First-principles data

| Crystal | Symmetry | Functional | Frequency of the lowest Γ-point optical mode (negative values denote imaginary frequencies) [1/cm] |
|---|---|---|---|
| LaAlTe3 | P3m1 | PBE+D3(BJ) | 29.38 |
| tetragonal BaCaHf2O6 | P4/mmm, tetragonal | DFT (PBE) | -126.2 |
| In2AlPSb2 | I-4m2 | DFT (LDA) | 50.06 |
| CSi5 | I-4m2 | GFN1-xTB (tight binding) | 131.2 |